First-principles data

optPBE-vdW gives the (10-10) Zr3Ti3Ge2Si surface in P-62m (t_film = 18.2 Å) (remark: doubtful: it includes the strain energy of another functional's geometry) a surface energy σ of 2.18 J/m2.

HSE06 gives a (110) slab of Ag3CuAl3 intermetallic in I4mm (t_film = 8.4 Å) (remark: doubtful: it includes the strain energy of another functional's geometry) a surface energy σ of 0.90 J/m2.